DFT results

At the r2SCAN+rVV10 level, Ru2USi2 (No. 139) (remark: the same as without the splitting, since it is a metal in r²SCAN+rVV10) shows a highest phonon at Γ with LO-TO splitting of 428 cm⁻¹.
According to r2SCAN0, cubic zinc sulphide has a highest phonon at Γ with LO-TO splitting of 355 cm⁻¹ and a LO phonon at Γ of 355 cm⁻¹. As measured, ZnS (F-43m) has a zone-centre LO phonon of 349 cm⁻¹ (cubic).
At the HSEsol level, rock-salt strontium selenide shows a highest phonon at Γ with LO-TO splitting of 206 cm⁻¹ and a LO phonon at Γ of 206 cm⁻¹. Experimentally, it has a zone-centre LO phonon of 201 cm⁻¹.
At the BLYP level, SrFe2As2 (Sr-122) (No. 139) (remark: the same as without the splitting, since it is a metal in BLYP) shows a highest phonon at Γ with LO-TO splitting of 248 cm⁻¹.
At the r2SCAN+rVV10 level, RbFeMo2O8 (rubidium iron molybdate) (No. 164) (remark: with HSE06's ε∞) shows a highest phonon at Γ with LO-TO splitting of 979 cm⁻¹.
At the r2SCANh level, ErPO4 (I41/amd) shows a highest phonon at Γ with LO-TO splitting of 1211 cm⁻¹.
According to r2SCAN+rVV10, harmonic, 2H-SnS2 (P-3m1) has a highest phonon at Γ with LO-TO splitting of 359 cm⁻¹.
According to r2SCAN+D3, vanadium aluminum carbide MAX phase (No. 194) (remark: the same as without the splitting, since it is a metal in r²SCAN+D3) has a highest phonon at Γ with LO-TO splitting of 711 cm⁻¹.
According to HSEsol, rock-salt lithium chloride (No. 225) has a highest phonon at Γ with LO-TO splitting of 408 cm⁻¹ and a LO phonon at Γ of 408 cm⁻¹. Measurements on LiCl (Fm-3m) find a zone-centre LO phonon of 398 cm⁻¹ (derived from TO frequency and measured dielectric constants, Lyddane-Sachs-Teller relation).
According to r2SCAN0, PtSe2 (platinum diselenide) (No. 164) (remark: it relaxed far from the starting structure) has a highest phonon at Γ with LO-TO splitting of 248 cm⁻¹.
At the vdW-DF3-opt2 level, RuO2 (ruthenium(IV) oxide) (No. 136) (remark: the same as without the splitting, since it is a metal in vdW-DF3-opt2) shows a highest phonon at Γ with LO-TO splitting of 705 cm⁻¹.
According to AM05, rock-salt EuTe (Fm-3m) (remark: the same as without the splitting, since it is a metal in AM05) has a highest phonon at Γ with LO-TO splitting of 120 cm⁻¹. Measurements on EuTe (phase not stated) find a zone-centre LO phonon of 145 cm⁻¹ (1.8 K, resonant Raman scattering).
At the DFT-r2SCAN level, wulfenite (lead(II) molybdate) (No. 88) shows a highest phonon at Γ with LO-TO splitting of 893 cm⁻¹.
At the BLYP level, cubic cerium dioxide shows a highest phonon at Γ with LO-TO splitting of 490 cm⁻¹ and a LO phonon at Γ of 490 cm⁻¹. When it is measured, the zone-centre LO phonon is 597 cm⁻¹ (fluorite).
At the r2SCAN+D4 level, zinc-blende cuprous chloride shows a highest phonon at Γ with LO-TO splitting of 200 cm⁻¹ and a LO phonon at Γ of 200 cm⁻¹. Experimentally, it has a zone-centre LO phonon of 217 cm⁻¹ (single crystal).
At the SCAN level, silicon-I (remark: the same as without the splitting, since it has no polar mode) shows a highest phonon at Γ with LO-TO splitting of 523 cm⁻¹. In experiments on it, the zone-centre LO phonon is 15.53 THz (degenerate LO and TO at zone centre).
At the DFT-PBEsol level, rutile stannic oxide (No. 136) shows a highest phonon at Γ with LO-TO splitting of 733 cm⁻¹.
At the revPBE level, WTe2 (Pmn21) (remark: it relaxed far from the starting structure; the same as without the splitting, since it is a metal in revPBE) shows a highest phonon at Γ with LO-TO splitting of 232 cm⁻¹.
According to DFT-HSE06, Pd2EuSi2 (No. 139) (remark: the same as without the splitting, since it is a metal in HSE06) has a highest phonon at Γ with LO-TO splitting of 331 cm⁻¹.
According to r2SCANh, rutile MgF2 (P42/mnm) has a highest phonon at Γ with LO-TO splitting of 630 cm⁻¹.
According to RPBE, rutile-type manganese difluoride has a highest phonon at Γ with LO-TO splitting of 428 cm⁻¹.
At the r2SCANh level, Ag2WO4 (silver(I) tungstate) (No. 34) shows a highest phonon at Γ with LO-TO splitting of 921 cm⁻¹.
At the r2SCAN+D3 level, gahnite (zinc aluminate) shows a highest phonon at Γ with LO-TO splitting of 838 cm⁻¹.
At the r2SCAN+U+rVV10 level, CrBr3 (chromium(III) bromide) (No. 148) (remark: with HSE06's ε∞) shows a highest phonon at Γ with LO-TO splitting of 315 cm⁻¹.